Simulation summary

| Formula | System | Functional | Remark | Initial-state chemical shift of the O 1s binding energy from its mean in the defect-free film [eV] | Initial-state ΔBE(O 1s) vs. the same atom without the defect [eV] |
|---|---|---|---|---|---|
| InGaZnO<sub>4</sub> quenched into the amorphous state at 270 K ps⁻¹ | O atom (bonded to 2 In and 1 Zn; 3.01 Å from the defect) at an O vacancy (charge 0; the missing O was bonded to 2 In and 1 Zn; nearest metals Zn at 1.7 Å, In at 1.8 Å, In at 2.3 Å, Ga at 3.2 Å and Ga at 3.2 Å) | r²SCAN | not checked against measurements; a learned potential made the glass; with the core hole its sign may differ | -0.39 | 0.10 |